DFT-r2SCAN gives Pt<sub>6</sub>TiSb (space group P4/mmm) an average QTAIM charge of Ti of 1.71 e, an average QTAIM charge of Pt of -0.44 e and an average QTAIM charge of Sb of 0.92 e.
DFT-r2SCAN gives Li6Eu5Sn9 (space group Cmcm) an average QTAIM charge of Li of 0.85 e, an average QTAIM charge of Eu of 1.25 e and an average QTAIM charge of Sn of -1.26 e.
DFT-r2SCAN gives Mn<sub>2</sub>Cu<sub>3</sub>Sr<sub>4</sub>O<sub>4</sub>Se<sub>4</sub> (space group C222) an average QTAIM charge of Sr of 1.52 e, an average QTAIM charge of Cu of 0.33 e, an average QTAIM charge of Mn of 1.49 e, an average QTAIM charge of O of -1.39 e and an average QTAIM charge of Se of -1.12 e.
DFT-r2SCAN gives Y4Ag2AuGa (space group R-3m) an average QTAIM charge of Y of 1.62 e, an average QTAIM charge of Ag of -1.41 e, an average QTAIM charge of Au of -2.05 e and an average QTAIM charge of Ga of -1.61 e.
r2SCAN+rVV10 predicts that PtAsBr (space group P4<sub>2</sub>/mmc) has an average QTAIM charge of Pt of -0.12 e, an average QTAIM charge of As of 0.45 e and an average QTAIM charge of Br of -0.34 e.
DFT-r2SCAN predicts that Zn<sub>16</sub>AgY<sub>2</sub> (space group R3m) has an average QTAIM charge of Y of 1.63 e, an average QTAIM charge of Ag of -0.47 e and an average QTAIM charge of Zn of -0.17 e.
r2SCAN+rVV10 predicts that C6H4AgN3O3 (space group P21/c) has an average QTAIM charge of Ag of 0.72 e, an average QTAIM charge of C of 0.36 e, an average QTAIM charge of O of -0.57 e, an average QTAIM charge of N of -0.56 e and an average QTAIM charge of H of 0.12 e.
DFT-r2SCAN gives Al<sub>2</sub>Co<sub>9</sub>Nb (space group P4/mmm) an average QTAIM charge of Nb of 1.13 e, an average QTAIM charge of Co of -0.54 e and an average QTAIM charge of Al of 1.88 e.
DFT-r2SCAN predicts that Co<sub>2</sub>Zr<sub>3</sub>Mg (space group P4/mmm) has an average QTAIM charge of Mg of 1.19 e, an average QTAIM charge of Zr of 0.60 e and an average QTAIM charge of Co of -1.50 e.
DFT-r2SCAN gives Ti3PdIn4 (space group P4/mmm) an average QTAIM charge of Ti of 0.87 e, an average QTAIM charge of Pd of -0.60 e and an average QTAIM charge of In of -0.50 e.
DFT-r2SCAN gives Zr2CoPt3Si4 (space group P-4m2) an average QTAIM charge of Zr of 1.74 e, an average QTAIM charge of Co of -0.22 e, an average QTAIM charge of Pt of -2.20 e and an average QTAIM charge of Si of 0.83 e.
r2SCAN+rVV10 gives Pd<sub>2</sub>CuF<sub>11</sub> (space group Ibam) an average QTAIM charge of Cu of 1.47 e, an average QTAIM charge of Pd of 1.97 e and an average QTAIM charge of F of -0.49 e.
DFT-r2SCAN gives Mo2Mn4Ga3C3 (space group C2/c) an average QTAIM charge of Mo of 0.98 e, an average QTAIM charge of Mn of 0.85 e, an average QTAIM charge of Ga of -0.33 e and an average QTAIM charge of C of -1.45 e.
r2SCAN+rVV10 gives Ag4MnTe4 (space group I-42m) an average QTAIM charge of Ag of 0.10 e, an average QTAIM charge of Mn of 0.95 e and an average QTAIM charge of Te of -0.34 e.
DFT-r2SCAN predicts that In<sub>3</sub>SrBa<sub>5</sub> (space group P6<sub>3</sub>/mcm) has an average QTAIM charge of Ba of 0.94 e, an average QTAIM charge of Sr of 1.15 e and an average QTAIM charge of In of -1.95 e.
DFT-r2SCAN predicts that Rb2O2 (space group Cmce) has an average QTAIM charge of Rb of 0.82 e and an average QTAIM charge of O of -0.82 e.